Within LDA, K2NiH4 (space group I4/mmm) (+0.75% shear strain between [001] and [100]) is found to have a calculated smallest direct gap of 1.368 eV.
C8H9ClN2O3 (space group P-1) was studied in HSE03+SOC, where its calculated smallest direct gap equals 4.102 eV.
KInS (space group Cmcm) was studied in MVS, where its calculated smallest direct gap equals 0.961 eV.
SbSc (space group P2_13) was studied in PBEsol (remark: doubtful: the gap is so narrow that the bands may be crossed or inverted), where its calculated smallest direct gap equals 0.311 eV.
Within r2SCAN, Ag3PSe4 (space group Pmn21) (-0.8% biaxial strain in the (100) plane) is found to have a calculated smallest direct gap of 1.006 eV.
BaCuPS4 (space group I-4) was studied in r2SCAN+D4, where its calculated smallest direct gap equals 2.503 eV.
Within DD-PBE0, CaFMgP (space group P4/nmm) is found to have a calculated smallest direct gap of 2.553 eV.
Within HSE06, Zn4AtI7 (space group Cm) is found to have a calculated smallest direct gap of 2.413 eV.
HOScSe (space group P2_1/m) was studied in EV93, where its calculated smallest direct gap equals 2.073 eV.
Br2Cl2Ge (space group C2/c) (1.5 GPa) was studied in LDA, where its calculated smallest direct gap equals 3.081 eV.
BaIO6Rh (space group P312) was studied in LAK, where its calculated smallest direct gap equals 2.372 eV.
Within r2SCAN, Ge4SeTe3 (space group Pm) (2 GPa) is found to have a calculated smallest direct gap of 0.392 eV.